Calculated properties

LiAgBi₂O₄ (Iba2, #45); optB86b-vdW; mean atomic volume: 14.9 Å³/atom
Ta₃Rh₄In₂Sb₃ (P-43m, #215); r²SCAN+rVV10; mean atomic volume: 19.6 Å³/atom
NaSi3As3 (Pbam); r²SCAN+rVV10; mean atomic volume: 23.1 Å³/atom
SrZrTe₂ (P6₃/mmc, #194); r²SCAN+rVV10; mean atomic volume: 29.5 Å³/atom
Be₂PoTe (P3m1, #156); r²SCAN+rVV10; mean atomic volume: 23.7 Å³/atom
CaYRh₄ (F-43m, #216); r2SCAN meta-GGA; mean atomic volume: 17.6 Å³/atom
CdSc4InO8 (F-43m); r2SCAN meta-GGA; mean atomic volume: 13.2 Å³/atom
Mn₅Fe₂ (Cmmm, #65); r2SCAN meta-GGA; mean atomic volume: 13.2 Å³/atom
Zn₃V₂O₈ (Cmce, #64); r2SCAN meta-GGA; mean atomic volume: 11.1 Å³/atom
Fe7CoAl2Si6 (R-3m); r2SCAN meta-GGA; mean atomic volume: 10.3 Å³/atom
Mo₂Tc (P-3m1, #164); r²SCAN+rVV10; mean atomic volume: 15.1 Å³/atom
La₂Zr₃N₆ (C2/m, #12); HSE06 hybrid DFT; mean atomic volume: 15.2 Å³/atom
Y₂Ir₃Cu (P4₃32, #212); r2SCAN meta-GGA; mean atomic volume: 17.4 Å³/atom
LiNi₇O₈ (Cmmm, #65); r2SCAN meta-GGA; mean atomic volume: 8.9 Å³/atom
CdIn2PbP4 (I-42m), no spin; r²SCAN+rVV10; mean atomic volume: 26.1 Å³/atom
BaCuGe (P6₃/mmc, #194); DFT (PBEsol); mean atomic volume: 25.0 Å³/atom
Ba₂Ca₂Sb₂O (I4/mmm, #139); r²SCAN+rVV10; mean atomic volume: 30.1 Å³/atom
ZnBeS₂ (I-42d, #122); HSE06 hybrid DFT; mean atomic volume: 16.9 Å³/atom
CsTl₃Sn₄S₆ (P2₁, #4); r²SCAN+rVV10; mean atomic volume: 29.1 Å³/atom
Pd2Ga3Ge (P-4m2); r2SCAN meta-GGA; mean atomic volume: 17.6 Å³/atom
Ni₃ZnAlGe₅ (Immm, #71); DFT (PBEsol); mean atomic volume: 14.6 Å³/atom
Cs₃MnH₅ (I4/mcm, #140); r2SCAN meta-GGA; mean atomic volume: 24.2 Å³/atom
LiVO₃ (R3c, #161); DFT (PBEsol); mean atomic volume: 9.4 Å³/atom
Sr₈Mg₂NiPt (Imm2, #44); r2SCAN meta-GGA; mean atomic volume: 37.2 Å³/atom